r2SCAN+U run on CaCrF5 (space group C2/c), (1 1 -2) facet, outermost layer F, subsurface F, F and Ca2Cr2F4 finished: filled surface-state level above E_v = 0.63 eV, energy of the lowest unoccupied surface state below the CBM = 0.91 eV, isotropic surface stress f (tensile positive) = 0.7 N/m
DFT-r2SCAN run on Ba(NO3)Cl (space group Pnma), (1 0 1) facet, outermost layer Cl, subsurface Ba finished: filled surface-state level above E_v = 0.38 eV, energy of the lowest unoccupied surface state below the CBM = 0.21 eV, isotropic surface stress f (tensile positive) = 0.4 N/m
r2SCAN+rVV10 run on Ba2BiInSe5 (space group Cmc2_1), (0 1 0) facet, outermost layer Se, subsurface Se finished: filled surface-state level above E_v = 0.42 eV, isotropic surface stress f (tensile positive) = 0.3 N/m
DFT-r2SCAN run on Ba(AsF6)(BF4) (space group Pnma), (1 0 0) facet, outermost layer 3 F, subsurface F, As and 3 F finished: filled surface-state level above E_v = 0.80 eV, isotropic surface stress f (tensile positive) = 0.4 N/m